Task: estimate the PET-OMat-S (machine-learned potential) result for rhombohedral strontium titanium trioxide(10-11) surface in #148 (13.3 Å thick film).
Answer: surface energy σ 0.61 J/m²

Q: What does r2SCAN+rVV10 give for scandium substituting for calcium (Sc(Ca)) in orthorhombic calcium titanium trioxide (1 out of 8) (remark: doubtful: it includes the strain energy of another functional's geometry)?
A: The substitution energy E_sub is -0.08 eV.

Task: estimate the v2-sregTM result for hexagonal Al3PtMg3Ge2(10-10) surface in #189 (11.7 Å thick film).
Answer: work function Φ 3.91 eV

Q: What does DFT-PBEsol give for niobium substituting for silicon (Nb(Si)) in wurtzite-derived beryllium silicon nitride (1 out of 8)?
A: The substitution energy E_sub is 3.61 eV.